First-principles data

Q: What does DFT-PBEsol give for neutral interstitial W (W_{i}) in tetragonal WCoSi4 (space group P4/mmm) (24 atoms/cell)?
A: The maximum host-atom displacement Δr_max is 0.409 Å.

Task: estimate the DFT-PBEsol result for a neutral H interstitial in ThAu (space group Cmcm) (under +1.5% of biaxial strain in the (001) plane, 24-atom cell).
Answer: maximum host-atom displacement Δr_max 0.132 Å

Task: estimate the DFT (r2SCAN) result for a neutral B interstitial in AlB2-type NbB2 (space group P6/mmm) (24-atom cell).
Answer: maximum host-atom displacement Δr_max 0.719 Å

Task: estimate the DFT-PBE result for a neutral Li interstitial defect (Li_{i}) in chalcopyrite MgSiAs2 (32 atoms/cell).
Answer: maximum host-atom displacement Δr_max 0.189 Å

Task: estimate the DFT-PBE result for a neutral vacant N site (Vac_{N}) (next to 1 Si) in trigonal ZnSiN2 (space group P3m1) (36 atoms/cell).
Answer: maximum host-atom displacement Δr_max 0.267 Å

Task: estimate the DFT (r2SCAN) result for a neutral H interstitial in VIr3 (space group Pm-3m) (32-atom cell).
Answer: maximum host-atom displacement Δr_max 0.104 Å

Q: What does DFT (r2SCAN) give for a neutral Ta vacancy (next to 4 Mo, 8 Ta and 2 W) in Ta3WMo2 (space group Amm2) (24-atom cell)?
A: The maximum host-atom displacement Δr_max is 0.095 Å.

Q: What does PBE+D3(BJ) give for a neutral H interstitial in Mo2SSe3 (space group P3m1) (24-atom cell)?
A: The maximum host-atom displacement Δr_max is 0.056 Å.

Q: What does DFT-PBEsol give for a neutral Cu interstitial defect (Cu_{i}) in cubic MgCo2S4 (space group Fd-3m) (28 atoms/cell)?
A: The maximum host-atom displacement Δr_max is 0.437 Å.

Q: What does DFT (r2SCAN) give for a neutral Xe interstitial defect (Xe_{i}) in rhombohedral ScGaAl2Se6 (space group R3) (40 atoms/cell)?
A: The maximum host-atom displacement Δr_max is 2.972 Å.

Task: estimate the DFT-PBEsol result for a neutral S interstitial in CdZn3S4 (space group P3m1) (32-atom cell).
Answer: maximum host-atom displacement Δr_max 1.111 Å

Q: What does DFT-PBEsol give for a neutral H interstitial in HfZrGe2O8 (space group I-4) (24-atom cell)?
A: The maximum host-atom displacement Δr_max is 0.268 Å.